## TaVMoC2 (R3m), (11-20) surface, 7.6 Å film
HISS+SOC results
computed band gap: 0.00 eV